Calculations on AlGa$_{7}$P$_{2}$As$_{6}$ (Cm, No. 8) with GFN1-xTB (tight binding) yield a bulk modulus of 59 GPa.